{"formula": "h-BN", "sg": "P63/mmc", "case": "C on N's site next to Si on B's site, at the measured lattice, charge +1, spin 1/2, about Cs symmetry, nucleus: B with 3 N at 1.44 to 1.46 Å, 2.79 Å from the atom with the most spin", "xc": "DD-PBE0 on HSE06 geometries", "¹¹B Fermi contact term A_iso [MHz]": -1.61, "b(¹¹B) (A∥ = a + 2b) [MHz]": 0.58, "e²qQ/h for ¹¹B [MHz]": 3.78, "atomic spin population (Voronoi partitioning) [electrons]": 0.008}
{"formula": "alpha-quartz silicon(IV) oxide", "case": "complex formed by an O self-interstitial and Hf at the Si position, charge +2, spin 1, about C1 symmetry, nucleus: O with 1 O at 1.22 Å and 1 Si at 1.90 Å, 1.22 Å from the atom with the most spin", "xc": "PBEsol on HSE06 geometries", "Fermi contact hyperfine coupling a_iso of ¹⁷O [MHz]": -27.7, "¹⁷O dipolar hyperfine coupling T (A∥ = a_iso + 2T) [MHz]": 30.6, "C_Q(¹⁷O) [MHz]": -9.67, "atomic spin population (Voronoi partitioning) [electrons]": 0.684}
{"formula": "amorphous Al2O3 with 7.2 OH per nm²", "case": "C atom (in a molecule with no bond to the surface; bonded to 3 H and C; one of 2 alike) of intact adsorbed SiMe3(NEt2), coverage 0.90 per nm²", "xc": "r²SCAN+rVV10", "remark": "one small patch, and a learned potential made the glass; the surface is metastable, as it has a lower form", "d(C–H) [Å]": 1.09, "r(C-C) [Å]": 1.52, "height h above the top non-H atom of the adsorbate-free slab [Å]": 1.6}
{"formula": "amorphous InGaZnO4 with 6.9 OH per nm²", "case": "F atom (in a molecule with no bond to the surface; bonded to Cl; accepting an H bond from O; one of 2 alike) of intact adsorbed ClF3, coverage 0.86 per nm²", "xc": "HSE06 ΔSCF on r²SCAN+rVV10 geometries", "remark": "its lab check passed, but had no case like this; one small patch, and a learned potential made the glass; the surface is metastable, as it has a lower form; at best metastable, as a reacted form is lower; less sure, as electrons probably drifted into a level that the hole pulls down; a charge-transfer final state, so the main line may lie higher", "F 1s binding energy (referenced to the vacuum level of the adsorbate-free surface, calibrated to one measured line) [eV]": 690.56}
{"formula": "F/Si(100) at a coverage of 13.5 atoms/nm² (starting from the clean p(2×2) buckled-dimer surface)", "case": "one impact of a neutral 25 eV Cl atom, θ = 0°, aim point 0.1 Å from the topmost Si atom, impact parameters 1.30 Å to F at 0.8 Å above the top and 1.50 Å to F at 0.6 Å above the top, T = 0 K, depth positive below the host's topmost atom and negative above", "xc": "r²SCAN molecular dynamics", "remark": "one trajectory, not a mean", "kinetic energy of the target slab 0.8 fs into the simulation [eV]": 0.00, "kinetic energy of the target slab 6.1 fs into the simulation [eV]": 0.00, "kinetic energy of the target slab 11.5 fs into the simulation [eV]": 0.04, "kinetic energy of the target slab 17 fs into the simulation [eV]": 0.58, "kinetic energy of the target slab 23.2 fs into the simulation [eV]": 7.03, "kinetic energy of the target slab 27.9 fs into the simulation [eV]": 16.43}
{"formula": "(CH3)2NNH2(ads) on Ir(111) at a preadsorbed hfac coverage of 1.9 nm⁻²", "case": "1.61 nm² cell, hfac: hexafluoroacetylacetonate", "xc": "optB88-vdW//rev-vdW-DF2", "remark": "the same calculation in rev-vdW-DF2 missed its lab check on clean surfaces; the clean surface's cell may differ in width", "E_ads − E_ads(clean surface), positive if weaker [eV]": -0.50}
{"formula": "beta-trisilicon tetranitride", "case": "complex formed by Ge at the Si position and C at the Si position, charge +1, spin 1/2, about C1 symmetry, nucleus: Si with 4 N at 1.72 to 1.73 Å, 1.72 Å from the atom with the most spin", "xc": "DD-PBE0 on HSE06 geometries", "remark": "the isotropic part lacks core polarization", "isotropic ²⁹Si hyperfine parameter A_iso [MHz]": 30.3, "anisotropic ²⁹Si hyperfine constant b (A∥ = a + 2b) [MHz]": 0.70}
{"formula": "HfO2 (hafnium dioxide)", "sg": "Pca21", "case": "complex formed by Y at the Hf position and Ti at the Hf position, charge 0, spin 1/2, about C1 symmetry, nucleus: O with 3 Hf at 2.05 to 2.15 Å, 2.71 Å from the atom with the most spin", "xc": "DD-PBE0 on HSE06 geometries", "remark": "a lower, rearranged state exists; the electron may be partly the host's own", "Fermi contact hyperfine coupling a_iso of ¹⁷O [MHz]": -5.43, "¹⁷O dipolar hyperfine coupling T (A∥ = a_iso + 2T) [MHz]": -6.19, "C_Q(¹⁷O) [MHz]": 1.07, "atomic spin population (Voronoi partitioning) [electrons]": 0.034}
{"formula": "HfSSe (S-Hf-Se from the top) on ZrS2 in the AbC BcA stacking", "case": "anion positions in capital letters, lowest plane first, strained to remove the lattice mismatch", "xc": "DFT (LDA)", "remark": "not checked against measurements", "calculated bandgap energy [eV]": 0.26}
{"formula": "2H-aluminium nitride", "case": "complex formed by a missing N atom and Ga at the Al position, charge 0, spin 1/2, about C1 symmetry, nucleus: Al with 3 N at 1.88 to 1.91 Å, 3.09 Å from the atom with the most spin", "xc": "DFT-HSE06", "²⁷Al quadrupolar coupling constant [MHz]": 9.13, "EFG asymmetry (V_xx − V_yy)/V_zz": 0.55, "atomic spin population (Voronoi partitioning) [electrons]": 0.123, "s-orbital spin population in the atom's PAW sphere [electrons]": 0.012, "spin-up minus spin-down p occupation in the atom's PAW sphere [electrons]": 0.018, "d-projected spin magnetization within the atom's PAW sphere [electrons]": 0.008}
{"formula": "F_i in an a-SiO2 stack between TaN(001) electrodes with 4.0 O/nm² in excess", "case": "separation of 1.7 Å from the electrode's top atomic plane facing interface 1, areal concentration 8.0×10¹³ cm⁻²", "xc": "DFT-r2SCAN", "remark": "one site in one model; not checked against measurements", "defect formation energy at the electrode Fermi level, referenced to F2 molecules [eV]": -4.28}
{"formula": "polar orthorhombic (Pca21) Hf0.5Zr0.5O2 with Ce on 12.5% of the cation sites", "case": "clamped to the polar phase's (001) plane at -2% biaxial strain, in its own lowest orientation, one quasi-random Hf14Zr14Ce4O64 cell", "xc": "r²SCAN+rVV10", "V/N_cation [Å^3]": 34.36, "mean in-plane stress (tensile positive) [GPa]": -1.5}
{"formula": "reaction Al(CH3)2Cl* → Al(CH3)2* + Cl* on Al-terminated θ-CuAl2(001) precovered with 2.2 Me-amd per nm²", "case": "1.83 nm² cell, Me-amd: N,N'-dimethylacetamidinate", "xc": "harmonic transition-state theory on rev-vdW-DF2", "remark": "this method missed its lab check on clean surfaces' barriers; the layer has a lower arrangement that the search missed; counts from the reactant's rearranged layer; the top may be too high, as its layer is in a higher form than the reactant's; may be too fast, as any rise to the separated fragments isn't counted", "log10(s_r) at 300 °C, with s_r the reactive sticking coefficient without blocking by the layer": 0.0}
{"formula": "anatase titanium(IV) oxide", "case": "N at the O position, total spin moment of 2 μB in the +3 charge state and 1 μB in the +2 charge state, with a metastable structure in the +3 charge state", "xc": "DD-r²SCAN", "remark": "one charge is never the lowest (negative U); such values missed their lab check", "vertical transition energy for radiative electron capture, initial charge state +3 [eV]": 0.86}
{"formula": "diffusion of the interstitial C along the coincidence interface of C54 TiSi2(001) with bcc Ta(110)", "case": "matched at 6:15 surface cells, rotated by 10.7°, Ta strained by 1.6% and 0.2%, with a the shortest axis and c the longest", "xc": "DFT-r2SCAN", "remark": "this method missed its lab check; an idealized interface; the defect probably lies lower away from the interface", "[110] migration barrier [eV]": 1.82, "migration activation energy in-plane, at right angles to [110] [eV]": 1.82, "minimum migration barrier over directions, relative to the bulk value [eV]": 0.84, "migration barrier in the easiest direction minus the bulk's, plus the segregation energy [eV]": -2.36}
{"formula": "clean (2×2)-reconstructed GaAs(111)B surface", "case": "reaction GaCl3(g) → GaCl2* + Cl* (dissociative adsorption) at two atoms of one trimer (bare As and bare As), surface cell area 1.66 nm²", "xc": "HSE06-D3(BJ)//r²SCAN+rVV10", "remark": "r2SCAN+rVV10 missed its lab check on barriers", "energy barrier measured from the adsorbed state [eV]": 1.33, "apparent barrier referenced to separated reactants [eV]": 0.21, "activation energy of the reverse reaction [eV]": 0.84}